| formula | space group | method | cell volume per atom [A^3/atom] |
|---|---|---|---|
| ordered Ba0.5Sr0.5MgZnP2 | P-3m1 | r2SCAN+rVV10 | 22.4 |
| YBiAl2O6 | R3 | r2SCAN meta-GGA | 10.5 |
| Mo3Si2 | P4/mbm | r2SCAN meta-GGA | 14.2 |
| Lu5Zr3Co16 | P-43m | r2SCAN meta-GGA | 14.3 |